AlGa2P3(100) in Imm2, orthorhombic, d_slab = 5.8 Å by HSE06@PBE -> electron affinity 4.88 eV
GeSi2 in P1, triclinic by HSE06@PBE -> calculated widest band gap in the vicinity of the Fermi level 1.081 eV, calculated ε(lowest unoccupied) − ε(highest occupied) 1.081 eV
Ga6P5As in Cm, Si substituting for Ga (site 5 of 6), 1 in 18 by DFT-PBE -> cell parameter a 13.19 Å, unit cell dimension b 3.902 Å, unit cell dimension c 11.07 Å, average nearest-neighbor distance at the 4-coordinate dopant site 2.388 Å, ΔV/V (per-atom volumes) -0.654 %
fct iron platinum(110), d_slab = 11.4 Å by DFT (LDA) -> net magnetic moment μ 1.58 μB per atom
SnSi4C5 in R3m by DFT-PBEsol -> cell parameter a 3.177 Å, unit cell dimension c 39.24 Å
Co2FeMn(010) in Imm2, orthorhombic, d_slab = 4.0 Å by DFT-PBE -> calculated electronic band gap 0.00 eV
WTi(001) in P21/m, monoclinic, d_slab = 5.1 Å by DFT-PBEsol -> work function Φ 3.50 eV
ordered Ta0.5Nb0.5C in P-6m2, hexagonal by BLYP (remark: doubtful: it includes the strain energy of another functional's geometry) -> E_f -0.62 eV per atom